First-principles data

Within rev-vdW-DF2, CH2CNH on the Ni/Si-terminated NiSi(010) surface (b < a < c setting) is found to have a N–H bond length in the adsorbate of 1.02 Å.